Simulation summary

| formula | symmetry | case | functional | remark | result |
|---|---|---|---|---|---|
| Hf2Mn3Ga | R-3m, no. 166 | neutral Ga-on-Hf antisite defect, 24-atom simulation cell | DFT (r2SCAN) | - | average DOS within approximately ±0.4 eV of the Fermi level 0.883 states/eV per atom |
| Mo4MnB2Si | Fmmm, no. 69 | - | DFT (r2SCAN) | not the ground state | average DOS within approximately ±0.4 eV of the Fermi level 0.520 states/eV per atom; spin polarization ratio near the Fermi energy 18.62 %; highest spin magnetic moment among all atomic sites 2.656 μB |
| Yb2InGe2 | P4/mbm | Ag substituting for In, 1 in 6 | DFT-PBEsol | doubtful: two programs disagree under PBEsol | average DOS within approximately ±0.4 eV of the Fermi level 4.596 states/eV per atom |
| Ba2Au | I4/mmm, no. 139 | - | DFT-PBEsol | - | average DOS within approximately ±0.4 eV of the Fermi level 0.880 states/eV per atom |